Computed values

When a neutral P_S center in CaPS3 in R-3 (40-atom cell, from the pure elements) is calculated with HSE06+D3(BJ) (remark: doubtful: it includes the strain energy of another functional's geometry), the formation energy is 2.87 eV. When In2GaP2Sb in Imm2 is calculated with DFT-PBEsol, the calculated band gap is 0.30 eV. We ran BEEF-vdW on InMnI3 in C2/m (remark: not the ground state) and found that its magnetic moment is 1.00 μB/atom. When Hf2TiNi(110) surface in P4/mmm (11.0 Å film) is calculated with r²SCAN+rVV10, the work function is 3.98 eV. When InAl2Ga3PAs5 in Cm is calculated with PET-OMat-S (machine-learned potential), the bulk modulus is 61 GPa. We ran r²SCAN+SOC on a neutral C_Si center (site 1 of 2) in TiMoSiC3 in P3m1 (48-atom cell) and found that its density of states within about 0.4 eV of the Fermi level is 0.225 states/eV per atom. We ran DFT-PBEsol on a neutral V_Cl center in TmBi2O4Cl in P4/mmm (32-atom cell) and found that its density of states within about 0.4 eV of the Fermi level is 0.724 states/eV per atom, its spin polarisation near the Fermi level is -96.96 %, its net spin moment of the cell is 7.141 μB and its largest spin moment on one atom is 1.713 μB. We ran rVV10 on a N_C center in H3Sn2PCO3Cl2 in P-1 (1 in 4) and found that its substitution energy is 1.18 eV. We ran DFT-HSE06 on a neutral Pd-on-Ni antisite in Pd3Ni in P4/mmm (32-atom cell) (remark: doubtful: the run may have ended in a false, metastable or unconverged electronic or spin state) and found that its net spin moment of the cell is 14.86 μB and its largest spin moment on one atom is 1.378 μB. When a neutral V_F center (5-fold site) in Rb2CrF5 in P4/mmm (32-atom cell, from the pure elements) is calculated with DFT-PBEsol, the formation energy is 5.00 eV. We ran PBEsol+DMFT on a neutral P-on-Mn antisite in SrMnP in P4/nmm (24-atom cell) and found that its largest lasting moment of a d shell in the paramagnet is 1.610 μB and its largest instantaneous moment of a d shell is 2.428 μB. When a nanosheet of AgGeSeS2 in C2/m (2 layers) is calculated with DFT-r2SCAN, the density of states within about 0.2 eV of the Fermi level is 0.596 states/eV per atom. We ran r²SCAN+D3(BJ)-ATM+SOC on SrMg2SnSi in I4mm and found that its volume is 24.9 Å³/atom. We ran DFT-r2SCAN on MgPb4Se5 in C2/m and found that its calculated smallest direct gap is 1.182 eV. We ran vdW-DF3-opt2 on a Hg_Au center (site 2 of 2) in SrAuAs in P-6m2 (1 in 12) and found that its density of states within about 0.4 eV of the Fermi level is 0.181 states/eV per atom. When a neutral Zr vacancy (next to 1 Nb, 12 Zn and 3 Zr) in HfZr2NbZn8 in Cm (36-atom cell, from the pure elements) is calculated with DFT-PBEsol, the formation energy is 2.09 eV.